First-principles data

formula  symmetry  method  remark  result
LaScPd₂InGa  No. 10  DFT (r2SCAN)  -  E_f -0.85 eV per atom
YTaN₂O  No. 99  DFT (LDA)  doubtful: it relaxed to a cell whose proportions differ from the given one's by over 8%  average electron effective mass 0.21 m_e
Na₂H₄InO₄Br  No. 129  DFT (LDA)  doubtful  direction-averaged hole mass m_h (harmonic mean) 4.266 m_e
ordered HgSe₀.₁₂₅Te₀.₈₇₅  No. 25  DFT (LDA)  -  cell volume per atom 33.7 A^3/atom